Si(100)-(2×1), with one H on each dimer atom, etch step (*Si)2(*SiH)SiF + HF(g) → (*Si)2SiF2 + *SiH2 (HF breaking the Si-Si dimer bond; biaxially strained by +2%), 1.23 nm² cell; HSE06-D3(BJ)//r2SCAN+rVV10 (remark: its k-points omit Γ, so the gap may be too wide); calculated thin-slab energy gap before the reaction step, taking surface states into account: 2.05 eV; pre-reaction highest occupied energy level of the slab with respect to vacuum: -5.87 eV; position of the slab's lowest empty level prior to reaction, with the vacuum level set to zero: -3.83 eV; calculated E_gap (thin slab, incl. surface states, TS): 2.08 eV; calculated HOMO–LUMO gap of the thin slab with the reaction products adsorbed, including surface states: 2.11 eV